Computed values

- Ta3MoAs4 (space group C2): r2SCAN mean atomic volume 17.0 Å³ per atom
- BeCdHg2Te4 (space group I-4): r2SCAN CBM effective mass 0.07 m_e